Calculated properties

Q: What does r²SCAN give for intermetallic Ti6Nb5Pd (space group Immm, #71)?
A: The ω_p is 3.72 eV, the square root of the mean-square Fermi velocity is 2.54 ×10⁵ m/s, the bulk resistivity × electron mean free path is 9.88 ×10⁻¹⁶ Ω m², the minimum plasma energy ħω_p is 3.15 eV, the maximum Drude plasma frequency is 4.43 eV and the figure of merit ρλ along the optimal transport axis is 7.06 ×10⁻¹⁶ Ω m².

Q: What does r²SCAN give for intermetallic La6PdZn5 (space group Cmmm, #65)?
A: The ω_p is 2.92 eV, the square root of the mean-square Fermi velocity is 3.04 ×10⁵ m/s, the bulk resistivity × electron mean free path is 21.0 ×10⁻¹⁶ Ω m², the minimum plasma energy ħω_p is 2.83 eV, the maximum Drude plasma frequency is 3.02 eV and the figure of merit ρλ along the optimal transport axis is 19.9 ×10⁻¹⁶ Ω m².

Task: estimate the r²SCAN result for intermetallic YCo4In (space group F-43m, #216).
Answer: ω_p 3.84 eV, square root of the mean-square Fermi velocity 2.68 ×10⁵ m/s, bulk resistivity × electron mean free path 10.5 ×10⁻¹⁶ Ω m² and spin polarization of the current 32 %

Task: estimate the r²SCAN result for Ni5CuIn2 (space group Pbam).
Answer: ω_p 3.56 eV, square root of the mean-square Fermi velocity 3.18 ×10⁵ m/s, bulk resistivity × electron mean free path 15.4 ×10⁻¹⁶ Ω m², minimum plasma energy ħω_p 3.34 eV, maximum Drude plasma frequency 3.71 eV and figure of merit ρλ along the optimal transport axis 14.5 ×10⁻¹⁶ Ω m²

Task: estimate the r²SCAN result for Y2Ga3Al (space group Fmmm).
Answer: ω_p 4.30 eV, square root of the mean-square Fermi velocity 6.32 ×10⁵ m/s, bulk resistivity × electron mean free path 17.7 ×10⁻¹⁶ Ω m², minimum plasma energy ħω_p 3.74 eV, maximum Drude plasma frequency 4.65 eV and figure of merit ρλ along the optimal transport axis 15.5 ×10⁻¹⁶ Ω m²

Task: estimate the r²SCAN result for intermetallic HfNi12Al3 (space group P4/mmm, #123).
Answer: ω_p 2.85 eV, square root of the mean-square Fermi velocity 2.52 ×10⁵ m/s, bulk resistivity × electron mean free path 19.7 ×10⁻¹⁶ Ω m², minimum plasma energy ħω_p 2.15 eV, maximum Drude plasma frequency 3.14 eV and figure of merit ρλ along the optimal transport axis 16.2 ×10⁻¹⁶ Ω m²

Q: What does r²SCAN give for MoFeB (molybdenum iron boride) (space group Pnma, #62)?
A: The ω_p is 2.41 eV, the square root of the mean-square Fermi velocity is 2.16 ×10⁵ m/s, the bulk resistivity × electron mean free path is 19.7 ×10⁻¹⁶ Ω m², the minimum plasma energy ħω_p is 2.27 eV, the maximum Drude plasma frequency is 2.67 eV and the figure of merit ρλ along the optimal transport axis is 16.2 ×10⁻¹⁶ Ω m².

Task: estimate the r²SCAN result for intermetallic CaY5Rh6 (space group Immm, #71).
Answer: ω_p 4.84 eV, square root of the mean-square Fermi velocity 7.05 ×10⁵ m/s, bulk resistivity × electron mean free path 15.4 ×10⁻¹⁶ Ω m², minimum plasma energy ħω_p 4.67 eV, maximum Drude plasma frequency 4.94 eV and figure of merit ρλ along the optimal transport axis 14.9 ×10⁻¹⁶ Ω m²

Q: What does r²SCAN give for ScNi5In7 (space group Imm2)?
A: The ω_p is 2.79 eV, the square root of the mean-square Fermi velocity is 3.00 ×10⁵ m/s, the bulk resistivity × electron mean free path is 21.4 ×10⁻¹⁶ Ω m², the minimum plasma energy ħω_p is 2.45 eV, the maximum Drude plasma frequency is 3.33 eV and the figure of merit ρλ along the optimal transport axis is 16.9 ×10⁻¹⁶ Ω m².

Q: What does r²SCAN give for ZrPdGa (space group P-6m2)?
A: The ω_p is 4.54 eV, the square root of the mean-square Fermi velocity is 4.68 ×10⁵ m/s, the bulk resistivity × electron mean free path is 12.3 ×10⁻¹⁶ Ω m², the minimum plasma energy ħω_p is 3.24 eV, the maximum Drude plasma frequency is 6.40 eV and the figure of merit ρλ along the optimal transport axis is 6.11 ×10⁻¹⁶ Ω m².

Task: estimate the r²SCAN result for Zr4CO (space group Pnc2, #30).
Answer: ω_p 2.20 eV, square root of the mean-square Fermi velocity 2.17 ×10⁵ m/s, bulk resistivity × electron mean free path 23.6 ×10⁻¹⁶ Ω m², minimum plasma energy ħω_p 1.88 eV, maximum Drude plasma frequency 2.56 eV and figure of merit ρλ along the optimal transport axis 18.6 ×10⁻¹⁶ Ω m²

Task: estimate the r²SCAN result for Ti2PtAgAl2 (space group P-6m2).
Answer: ω_p 3.64 eV, square root of the mean-square Fermi velocity 4.29 ×10⁵ m/s, bulk resistivity × electron mean free path 17.1 ×10⁻¹⁶ Ω m², minimum plasma energy ħω_p 3.04 eV, maximum Drude plasma frequency 4.60 eV and figure of merit ρλ along the optimal transport axis 11.4 ×10⁻¹⁶ Ω m²

Q: What does r²SCAN give for intermetallic La5AuGa4Al15 (space group I4mm, #107)?
A: The ω_p is 3.07 eV, the square root of the mean-square Fermi velocity is 3.65 ×10⁵ m/s, the bulk resistivity × electron mean free path is 21.8 ×10⁻¹⁶ Ω m², the minimum plasma energy ħω_p is 2.81 eV, the maximum Drude plasma frequency is 3.18 eV and the figure of merit ρλ along the optimal transport axis is 21.1 ×10⁻¹⁶ Ω m².

Task: estimate the r²SCAN result for intermetallic Sc9In2Ga (space group P4/mmm, #123).
Answer: ω_p 2.52 eV, square root of the mean-square Fermi velocity 3.01 ×10⁵ m/s, bulk resistivity × electron mean free path 25.5 ×10⁻¹⁶ Ω m², minimum plasma energy ħω_p 2.31 eV, maximum Drude plasma frequency 2.62 eV and figure of merit ρλ along the optimal transport axis 23.7 ×10⁻¹⁶ Ω m²

Task: estimate the r²SCAN result for TiMoRh6 (space group P4/mmm).
Answer: ω_p 5.47 eV, square root of the mean-square Fermi velocity 5.65 ×10⁵ m/s, bulk resistivity × electron mean free path 9.88 ×10⁻¹⁶ Ω m², minimum plasma energy ħω_p 5.43 eV, maximum Drude plasma frequency 5.49 eV and figure of merit ρλ along the optimal transport axis 9.73 ×10⁻¹⁶ Ω m²

Q: What does r²SCAN give for Y2Ta2C3 (space group C2/m)?
A: The ω_p is 3.35 eV, the square root of the mean-square Fermi velocity is 4.37 ×10⁵ m/s, the bulk resistivity × electron mean free path is 19.9 ×10⁻¹⁶ Ω m², the minimum plasma energy ħω_p is 2.67 eV, the maximum Drude plasma frequency is 4.08 eV and the figure of merit ρλ along the optimal transport axis is 13.5 ×10⁻¹⁶ Ω m².

Q: What does r²SCAN give for Ca2AgZn3 (space group Fmmm)?
A: The ω_p is 5.12 eV, the square root of the mean-square Fermi velocity is 7.22 ×10⁵ m/s, the bulk resistivity × electron mean free path is 14.8 ×10⁻¹⁶ Ω m², the minimum plasma energy ħω_p is 4.80 eV, the maximum Drude plasma frequency is 5.28 eV and the figure of merit ρλ along the optimal transport axis is 13.7 ×10⁻¹⁶ Ω m².

Q: What does r²SCAN give for Sc5MnRh6 (space group Immm)?
A: The ω_p is 3.96 eV, the square root of the mean-square Fermi velocity is 6.42 ×10⁵ m/s, the bulk resistivity × electron mean free path is 21.9 ×10⁻¹⁶ Ω m², the minimum plasma energy ħω_p is 3.82 eV, the maximum Drude plasma frequency is 4.05 eV and the figure of merit ρλ along the optimal transport axis is 21.2 ×10⁻¹⁶ Ω m².

Q: What does r²SCAN give for intermetallic Hf2ZrPt9 (space group P4/mmm, #123)?
A: The ω_p is 2.27 eV, the square root of the mean-square Fermi velocity is 7.85 ×10⁵ m/s, the bulk resistivity × electron mean free path is 81.1 ×10⁻¹⁶ Ω m², the minimum plasma energy ħω_p is 2.25 eV, the maximum Drude plasma frequency is 2.28 eV and the figure of merit ρλ along the optimal transport axis is 80.9 ×10⁻¹⁶ Ω m².

Q: What does r²SCAN give for intermetallic SrCo2Al3 (space group Cmcm, #63)?
A: The ω_p is 1.85 eV, the square root of the mean-square Fermi velocity is 2.02 ×10⁵ m/s, the bulk resistivity × electron mean free path is 33.0 ×10⁻¹⁶ Ω m², the minimum plasma energy ħω_p is 1.46 eV, the maximum Drude plasma frequency is 2.40 eV and the figure of merit ρλ along the optimal transport axis is 21.4 ×10⁻¹⁶ Ω m².

Q: What does r²SCAN give for intermetallic Mg2PdGa (space group P2_1/m, #11)?
A: The ω_p is 5.74 eV, the square root of the mean-square Fermi velocity is 8.73 ×10⁵ m/s, the bulk resistivity × electron mean free path is 13.8 ×10⁻¹⁶ Ω m², the minimum plasma energy ħω_p is 4.88 eV, the maximum Drude plasma frequency is 6.90 eV and the figure of merit ρλ along the optimal transport axis is 9.73 ×10⁻¹⁶ Ω m².

Q: What does r²SCAN give for Cu4ScTe4 (copper scandium telluride) (space group I-42m, #121)?
A: The ω_p is 2.57 eV, the square root of the mean-square Fermi velocity is 3.65 ×10⁵ m/s, the bulk resistivity × electron mean free path is 28.6 ×10⁻¹⁶ Ω m², the minimum plasma energy ħω_p is 2.54 eV, the maximum Drude plasma frequency is 2.58 eV and the figure of merit ρλ along the optimal transport axis is 28.4 ×10⁻¹⁶ Ω m².

Q: What does r²SCAN give for TiCoRuGe (space group F-43m)?
A: The ω_p is 2.88 eV, the square root of the mean-square Fermi velocity is 3.50 ×10⁵ m/s and the bulk resistivity × electron mean free path is 21.6 ×10⁻¹⁶ Ω m².

Q: What does r²SCAN give for intermetallic Ca3Pd2Ga7 (space group R-3m, #166)?
A: The ω_p is 4.96 eV, the square root of the mean-square Fermi velocity is 6.46 ×10⁵ m/s, the bulk resistivity × electron mean free path is 13.7 ×10⁻¹⁶ Ω m², the minimum plasma energy ħω_p is 4.55 eV, the maximum Drude plasma frequency is 5.16 eV and the figure of merit ρλ along the optimal transport axis is 12.8 ×10⁻¹⁶ Ω m².